In2Ga2AlAs5 (R3m), constrained to the In2Ga2AlP5 lattice; HSE06 hybrid DFT; calculated bandgap: 1.31 eV
MgPd2Cd3 (P6/mmm); HSEsol; calculated bandgap: 0.00 eV